compound	space group	system	method	remark	result
Sn7TiO16	Immm, orthorhombic	-	DFT (r2SCAN)	-	average volume per atom 12 Å³ per atom
NiMoSi	Pnma, orthorhombic	(012) surface plane, no spin	DFT (r2SCAN)	-	E_vac − E_F 4.6 eV
IrZr3	I-42m, tetragonal	(100) surface plane	DFT (r2SCAN)	-	γ_surf 1.8 J/m2
NiLa4LiO8	Cmmm, orthorhombic	(110) surface plane, another cut	DFT (r2SCAN)	may be polar	γ_surf 1.2 J/m2